DFT results

- BSb in #187: LDA mean atomic volume 21.7 Å^3/atom